First-principles data

crystal, space group, theory, average distance from the Os site to its 5 nearest neighbors [Å]
C5OsSe5, "C2/c, #15", r²SCAN+rVV10, 1.927